Computed values

Crystal, System, Theory, Remark, Result
"Sb-doped MgZnO2 (Pmc2₁), 12.5% Sb_Zn, 2.6×10²¹ cm⁻³", "ordered-alloy crystal, periodically repeated neutral dopant, fixed undoped r2SCAN cell, mirror-only (m) site, no spin–orbit coupling", TASK on r2SCAN geometries, "not checked against measurements; the host is distorted throughout the cell; another form is close in energy, and other methods may prefer it; the conduction band edge is ill-defined", "minority-spin energy shift of the lowest split CBM component (doped minus undoped) -2.790 eV; spectral weight of the lowest level of the split conduction band edge (minority spin) 32 %; ΔE on doping, 2nd-lowest split CBM level (minority spin) 0.800 eV; share of the conduction-band-edge spectral weight in its second-lowest split component (minority spin) 64 %"
"Zn-site-doped ZnO (P63mc, [As]/([As]+[Zn]) = 6.25%, N_As = 2.6×10²¹ cm⁻³)", "supercell with periodic neutral dopants, lattice constants from r2SCAN for the undoped host, m site, no spin-orbit", r2SCAN meta-GGA, not checked against measurements, doping-induced shift of the lowest level of the split conduction band edge -1.824 eV; spectral weight of the lowest level of the split conduction band edge 8 %; change in energy on doping of the second-lowest level arising from the conduction band edge splitting 0.484 eV; spectral weight carried by the second-lowest level arising from the conduction-band-edge splitting 76 %
"Mn-doped 4H-SiC (P6₃mc, 3.0×10²¹ cm⁻³, 6.25% of C sites substituted)", "neutral dopants in a periodic supercell, hexagonal site with 4 Si neighbours, lattice fixed at the undoped host's r2SCAN values, site symmetry m, without spin-orbit coupling", TASK on r2SCAN geometries, "not checked against measurements; another form is close in energy, and other methods may prefer it; the conduction band edge is ill-defined", "minority-spin energy shift of the lowest split CBM component (doped minus undoped) -0.632 eV; spectral weight of the lowest level of the split conduction band edge (minority spin) 24 %; ΔE on doping, 2nd-lowest split CBM level (minority spin) 0.140 eV; share of the conduction-band-edge spectral weight in its second-lowest split component (minority spin) 22 %; shift on doping of the third-lowest level of the split conduction band edge (minority spin) 0.236 eV; w3 of the split conduction band minimum (minority spin) 29 %"
GaAlAs2 (space group P-4m2) in which C replaces 6.25% of the Ga atoms (6.8×10²⁰ cm⁻³), "atomically ordered alloy, neutral dopants on a regular lattice, r2SCAN cell of the dopant-free crystal, SOC off", r2SCAN meta-GGA, not checked against measurements; the conduction band edge is ill-defined, doping-induced shift of the lowest sublevel of the split conduction band edge (majority spin) -0.951 eV; spectral weight of the lowest CBM-derived majority-spin level 19 %; energy shift upon doping of the second-lowest majority-spin level of the split conduction band minimum -0.079 eV; majority-spin spectral weight of the second-lowest split conduction-band-edge level 45 %; shift on doping of the third-lowest level of the split conduction band edge (majority spin) 0.056 eV; majority-spin spectral weight of the third-lowest split conduction-band-edge level 17 %
3C-SiC (F-43m) with Tl on 6.25% of the C sites (3.0×10²¹ cm⁻³), "periodic array of neutral dopants, at the undoped r2SCAN lattice, no spin-orbit coupling", LAK on r2SCAN geometries, not checked against measurements; its carriers are neither clearly free nor bound; the conduction band edge is ill-defined, "minority-spin energy shift of the lowest split CBM component (doped minus undoped) -1.096 eV; spectral weight of the lowest level of the split conduction band edge (minority spin) 28 %; ΔE on doping, 2nd-lowest split CBM level (minority spin) 0.421 eV; share of the conduction-band-edge spectral weight in its second-lowest split component (minority spin) 61 %"
"C-substituted GaSb (F-43m, 1.56% C occupancy on the Ga site, 2.7×10²⁰ cm⁻³)", "periodically repeated neutral impurity, at the pure host's r2SCAN+rVV10 lattice constants, SOC not included", r2SCAN meta-GGA, not checked against measurements; the conduction band edge is ill-defined, doping-induced shift of the lowest level of the split conduction band edge -0.697 eV; spectral weight of the lowest level of the split conduction band edge 22 %; change in energy on doping of the second-lowest level arising from the conduction band edge splitting 0.081 eV; spectral weight carried by the second-lowest level arising from the conduction-band-edge splitting 67 %; doping-induced conduction band edge shift ΔEc for the third split level from the bottom 0.356 eV; spectral weight of the third-lowest component of the split conduction band edge 7 %
"Ga-substituted ZnSe (F-43m, 1.56% Ga occupancy on the Zn site, 3.4×10²⁰ cm⁻³)", "periodically doped with neutral impurities, r2SCAN cell parameters from before doping, excluding SOC", TASK on r2SCAN geometries, not checked against measurements; its carriers are neither clearly free nor bound; the conduction band edge is ill-defined, doping-induced shift of the lowest sublevel of the split conduction band edge (majority spin) -0.295 eV; spectral weight of the lowest CBM-derived majority-spin level 53 %; energy shift upon doping of the second-lowest majority-spin level of the split conduction band minimum 0.219 eV; majority-spin spectral weight of the second-lowest split conduction-band-edge level 46 %